Simulation summary

Task: estimate the DFT-r2SCAN result for Rh4IrCu in C2/m.
Answer: D(E_F) 1.20 per eV per atom

Q: What does DFT-r2SCAN give for BaIr2Ga2 in Fddd?
A: The D(E_F) is 0.052 per eV per atom.

Q: What does DFT-r2SCAN give for CaY2Pt9 in R-3m?
A: The D(E_F) is 0.75 per eV per atom.

Task: estimate the DFT-r2SCAN result for La2CuSn3 in Fmmm.
Answer: D(E_F) 0.36 per eV per atom

Task: estimate the DFT-r2SCAN result for BaIr2Al2 in P4/nmm.
Answer: D(E_F) 0.43 per eV per atom

Task: estimate the DFT-r2SCAN result for Ir2MoGa in P4/mmm.
Answer: D(E_F) 0.35 per eV per atom

Task: estimate the DFT-r2SCAN result for NiCrTe3 in R-3.
Answer: D(E_F) 0.33 per eV per atom

Q: What does DFT-r2SCAN give for ScMn3Pt4 in Pmma?
A: The D(E_F) is 0.39 per eV per atom.

Q: What does DFT-r2SCAN give for In2Ga2Sn in C2/m?
A: The D(E_F) is 0.37 per eV per atom.

Task: estimate the DFT-r2SCAN result for Ni3Te2 in Ibam.
Answer: D(E_F) 0.67 per eV per atom

Task: estimate the DFT-r2SCAN result for Ba2Pd6GaGe in C2/m.
Answer: D(E_F) 0.36 per eV per atom

Q: What does DFT-r2SCAN give for VNi4Pt in F-43m?
A: The D(E_F) is 0.57 per eV per atom.

Task: estimate the DFT-r2SCAN result for La2Pt4Ga3 in Cmce.
Answer: D(E_F) 0.50 per eV per atom

Task: estimate the DFT-r2SCAN result for AgNi2S4 in Fd-3m.
Answer: D(E_F) 0.38 per eV per atom

Q: What does DFT-r2SCAN give for CuMnHfSe4 in Imma?
A: The D(E_F) is 0.29 per eV per atom.

Q: What does DFT-r2SCAN give for Ta3Fe7NiPt in P3m1?
A: The D(E_F) is 1.03 per eV per atom.

Q: What does DFT-r2SCAN give for Mg2AuZn6 in C2/m?
A: The D(E_F) is 0.22 per eV per atom.

Q: What does DFT-r2SCAN give for Ti2RhAl in I4/mmm?
A: The D(E_F) is 0.50 per eV per atom.

Task: estimate the r2SCAN+rVV10 result for BaRhBiAs in P4/nmm.
Answer: D(E_F) 0.62 per eV per atom

Task: estimate the DFT-r2SCAN result for TiCrGaC in P6_3mc.
Answer: D(E_F) 0.35 per eV per atom

Q: What does DFT-r2SCAN give for PtSi in I4/mcm?
A: The D(E_F) is 0.15 per eV per atom.

Task: estimate the DFT-r2SCAN result for Mg2Pd4AuSb in R-3m.
Answer: D(E_F) 0.35 per eV per atom

Q: What does DFT-r2SCAN give for Ca3AgO4 in Pm-3m?
A: The D(E_F) is 0.16 per eV per atom.

Task: estimate the DFT-r2SCAN result for V2RhPd6 in C2/m.
Answer: D(E_F) 0.93 per eV per atom